When HfCoSi [Pnma] is calculated with DFT-r2SCAN, the lowest formation energy of an AB + BA antisite defect pair is 2.56 eV.